First-principles data

BeCu2GeS4 in I-4, (001) in-plane biaxial strain of -1.5%, no out-of-plane cell relaxation
functional: HSE12s
computed smallest direct gap: 2.868 eV
median photon energy hν for optical transitions: 7.179 eV

AlAsIn5N5 in P-6m2
functional: rev-vdW-DF2
remark: doubtful: two programs disagree under rev-vdW-DF2
computed electronic band gap: 0.00 eV

Hf2Nb2S7Te in Pm
functional: r2SCAN+D3(BJ)
mean distance between the hafnium site and the 6 closest atoms: 2.575 Å

NaRhF6 in R-3, +1% biaxial strain in the (0001) plane, other dimensions held
functional: r²SCAN
remark: doubtful: the cell may not be fully relaxed
elastic strain energy: -0.336 meV per atom

Be2STe in I-42d
functional: LDA
remark: doubtful: it includes the strain energy of another functional's geometry
formation energy from the elements: -0.72 eV per atom

BrCaCsO6Sr in R3
functional: PBEsol
V/N: 16.1 A^3/atom

rubidium praseodymium selenide RbPrSe2 in R-3m, pressure: 1.5 GPa
functional: PBEsol
remark: doubtful
density of states within about 0.2 eV of the Fermi energy: 2.126 states/eV per atom

lanthanum tantalum phosphide LaTaP2 in R-3m
functional: PBEsol
elastic constant C13: 99.98 GPa
elastic constant C33: 200.8 GPa
elastic constant C44: 110.5 GPa
Hill-averaged Poisson ratio: 0.275
longitudinal wave velocity of the polycrystalline aggregate: 5.234 km/s
polycrystalline shear wave velocity: 2.916 km/s

intermetallic FePt2Zn in Pmmm, parallel (FM) spin order
functional: optPBE-vdW
density of states within about 0.4 eV of the Fermi energy: 0.659 states/eV per atom
spin polarisation of the electronic states near the Fermi level: -57.99 %
maximum site-projected spin moment: 3.068 μB

gallium aluminum phosphide Ga4AlP5 in R3m, (0001) in-plane biaxial strain of +2.4%, no out-of-plane cell relaxation
functional: LDA
CBM effective mass: 0.10 m0

CdPb5SeTe5 in P3m1
functional: HSE06
CBM effective mass: 0.15 m0

ytterbium ruthenium oxide YbRuO3 in Pnma
functional: r2SCAN+rVV10
total magnetic moment per atom: 0.40 μB/atom